{"formula": "NiTiSrAs2", "sg": "I-4m2", "xc": "PBEsol+DMFT", "largest lasting magnetic moment of any d shell in the paramagnetic regime [μB]": 0.071, "largest instantaneous d-electron local moment [μB]": 1.620, "quasi-particle mass in units of the bare band mass": 1.300}
{"formula": "Ru2La3Ge3", "sg": "C2/m", "xc": "PBEsol+DMFT", "largest lasting magnetic moment of any d shell in the paramagnetic regime [μB]": 0.054, "largest instantaneous d-electron local moment [μB]": 1.474, "quasi-particle mass in units of the bare band mass": 1.056}
{"formula": "RuAlO3", "sg": "Pm-3m", "xc": "PBEsol+DMFT", "largest lasting magnetic moment of any d shell in the paramagnetic regime [μB]": 0.538, "largest instantaneous d-electron local moment [μB]": 1.575, "quasi-particle mass in units of the bare band mass": 1.500}
{"formula": "MnRu", "sg": "Pm-3m", "xc": "PBEsol+DMFT", "largest lasting magnetic moment of any d shell in the paramagnetic regime [μB]": 3.001, "largest instantaneous d-electron local moment [μB]": 3.307}
{"formula": "Cu3Pt4Cr", "sg": "I4/mmm", "xc": "PBEsol+DMFT", "largest lasting magnetic moment of any d shell in the paramagnetic regime [μB]": 3.066, "largest instantaneous d-electron local moment [μB]": 3.400}
{"formula": "CuBaO2", "sg": "Cmmm", "case": "uniaxial strain ∥ [010]: +0.8%", "xc": "PBEsol+DMFT", "largest lasting magnetic moment of any d shell in the paramagnetic regime [μB]": 0.791, "largest instantaneous d-electron local moment [μB]": 0.920}
{"formula": "GaRhGd", "sg": "P-62m", "xc": "PBEsol+DMFT", "largest lasting magnetic moment of any d shell in the paramagnetic regime [μB]": 0.048, "largest instantaneous d-electron local moment [μB]": 1.181, "quasi-particle mass in units of the bare band mass": 1.029}
{"formula": "CuAgPdS4", "sg": "Imma", "case": "under 3 GPa pressure", "xc": "PBEsol+DMFT", "largest lasting magnetic moment of any d shell in the paramagnetic regime [μB]": 0.044, "largest instantaneous d-electron local moment [μB]": 0.995, "quasi-particle mass in units of the bare band mass": 1.022}
{"formula": "AlCr2TiC2", "sg": "P63/mmc", "case": "uniaxial strain ∥ [0001]: -1%", "xc": "PBEsol+DMFT", "largest lasting magnetic moment of any d shell in the paramagnetic regime [μB]": 0.569, "largest instantaneous d-electron local moment [μB]": 1.982, "quasi-particle mass in units of the bare band mass": 1.537}
{"formula": "V2MoSe6", "sg": "P-6m2", "case": "+1% uniaxial strain along [11-20]", "xc": "PBEsol+DMFT", "largest lasting magnetic moment of any d shell in the paramagnetic regime [μB]": 0.608, "largest instantaneous d-electron local moment [μB]": 1.871, "quasi-particle mass in units of the bare band mass": 1.641}
{"formula": "NiGdSb2", "sg": "P4/nmm", "xc": "PBEsol+DMFT", "largest lasting magnetic moment of any d shell in the paramagnetic regime [μB]": 0.073, "largest instantaneous d-electron local moment [μB]": 0.953, "quasi-particle mass in units of the bare band mass": 1.179}
{"formula": "CoPtNi4", "sg": "C2/m", "xc": "PBEsol+DMFT", "largest lasting magnetic moment of any d shell in the paramagnetic regime [μB]": 1.375, "largest instantaneous d-electron local moment [μB]": 1.794, "quasi-particle mass in units of the bare band mass": 2.560}